Q: What does r2SCAN+rVV10 give for PdPt₂Te₃(10-10) surface [P6₃/mmc, No. 194]?
A: The surface energy is 0.65 J/m².